amorphous Si3N4 with 4.3 NH2 and 4.3 NH per nm², reaction N-H* + Ru(EtCp)(NC4H4) → N-Ru(NC4H4)* + EtCpH (Ru(EtCp)(NC4H4) = (ethylcyclopentadienyl)(pyrrolyl)ruthenium), 1.16 nm² cell | optB88-vdW//r2SCAN+rVV10 (remark: not checked against measurements; its edge-sharing tetrahedra may be unusually reactive; one patch of a glass that a learned potential made; the slab has a lower form) | reaction energy (from the separated reactants to the adsorbed products) 0.52 eV
the gas-phase dissociation Si(NMe2)3(OMe) → Si(NMe2)3 + OCH3 | B2GP-PLYP-D3(BJ)//ωB97X-D3(BJ) (remark: not checked against measurements) | bond dissociation energy at 0 K 5.18 eV
GaF3(01-12) at its sixfold site, reaction Ga(CH3)3* → Ga vacancy + Ga(CH3)3(g) at a top Ga atom (originally bonded to 6 F), 2.01 nm² cell | RPBE//r2SCAN+rVV10 (remark: not checked against measurements; a state may be metastable) | desorption energy of the etch product 0.79 eV
amorphous InGaZnO4 (cooled at 3 K/ps), O atom (of a hydroxyl; neighbours Zn at 1.97 Å (which has 4 O), Zn at 1.99 Å (5 O); H at 0.972 Å; 0.97 Å from the defect) at interstitial H (charge +1; as a hydroxyl; nearest metals Zn at 2.4 Å, Zn at 2.5 Å, In at 2.7 Å, Ga at 2.7 Å and Zn at 2.8 Å) | HSE06 on r2SCAN geometries (remark: such values missed their lab check; a learned potential made the glass; includes a lasting rearrangement of the glass; the sign means little, as η is near 1) | quadrupole coupling C_Q of ¹⁷O 6.51 MHz | field-gradient asymmetry η 0.96
elementary step CH₃C* → CH₃* + C* on RhAl(110) with mixed Al/Rh termination | harmonic transition-state theory on rev-vdW-DF2 (remark: this method missed its lab check on barriers) | log10 of the forward rate constant in s⁻¹ (200 °C) -8.3 | log10 of the forward rate constant in s⁻¹ (300 °C) -4.7 | log10 of the forward rate constant in s⁻¹ (400 °C) -2.2 | log10 of the backward rate constant in s⁻¹ (300 °C, per site at unit coverages) 5.9
interstitial hydrogen near the interface between amorphous HfO₂ and the underlying amorphous InGa₃Zn₂O₈, 1.4 Å into the amorphous InGa3Zn2O8 from interface 1, bonded to 1 O at charge +1, bonded to 1 In + 1 Zn at charge -1 | HSE (remark: one site in one model; a metastable level; includes a wider rearrangement of the stack; this method missed its lab check; includes rebonding) | vertical level above valence band of amorphous InGa3Zn2O8 (charge 0 to -1) 3.85 eV | relaxation energy after the vertical transition (charge 0 to -1) 2.23 eV | vertical level above valence band of amorphous InGa3Zn2O8 (charge -1 to 0) 0.41 eV | relaxation energy after the vertical transition (charge -1 to 0) 1.21 eV | mass-weighted displacement ΔQ between the charge states (0/-1) 12.0 amu^½ Å
tetragonal (P42/nmc) Hf0.5Zr0.5O2 with La on 3.12% of the cation sites, Y on 3.12% of the cation sites and compensating vacancies on 1.56% of the O sites, stress-free, one quasi-random Hf15Zr15LaYO63 cell | r2SCAN+rVV10 (remark: not checked against measurements; the tetragonal cell is distorted, and is tetragonal only on average) | calculated band gap (counting any defect levels) 4.67 eV
[Hg(C₂H₃O₂)(H₂O)₃]+ (solvent: water), roughly trigonal bipyramidal, singlet, ligand bound by 2 carboxyl O; ligand, in any protonation state: acetate | ωB97M-V/SMD//B3LYP-D4 with no outer waters | intrinsic atomic orbital charge on Hg 1.47 e | intrinsic atomic orbital charge on the acetate ligand -0.71 e | mean intrinsic atomic orbital charge per water ligand 0.08 e | intrinsic atomic orbital charge on the most positive H 0.441 e
amorphous SiO2 with 4.1 OH per nm², reaction [C4H10O3P]* + Ru(chd)(CO)3 → [C4H10O3P]Ru(chd)(CO)2* + CO (Ru(chd)(CO)3 = tricarbonyl(1,3-cyclohexadiene)ruthenium) at a full inhibitor layer of butylphosphonic acid (bound by BuPO3H2 + OH* → PC4H10O3* + H2O; 3.4 per nm²), 1.45 nm² cell | rev-vdW-DF2//r2SCAN+rVV10 (remark: not checked against measurements; from a constrained structure, not a true saddle; one patch of a glass that a learned potential made; the slab has a lower form) | transition-state energy (relative to the separated reactants) 1.25 eV | activation barrier (from the adsorbed state) 1.93 eV
a 4-atom Co cluster on Cu(111), unreacted with the surface | r2SCAN+rVV10 (remark: this method missed its lab check) | energy of the heaped or upright form less the flat-lying form 0.67 eV
dissociative attachment process e + SiH₃(CF₃) → H + SiH₂(CF₃)⁻ in the gas phase | B2GP-PLYP-D3(BJ)//ωB97X-D3(BJ) (remark: not checked against measurements) | thermochemical threshold energy at 0 K 1.76 eV
bare Ru(0001), surface Ru atom (bonded to 9 Ru, and to Zn of the adsorbate; level with the adsorbate-free surface's top heavy atom; one of 3 alike) beside the adsorbed product of the step ZnEt2 → ZnEt* + Et*, coverage 0.99 per nm² | r2SCAN on r2SCAN+rVV10 geometries (remark: the product may have lower forms) | Bader charge of Ru (ground state) -0.13 e | Bader charge of Ru (with the core hole, counting its charge) -0.39 e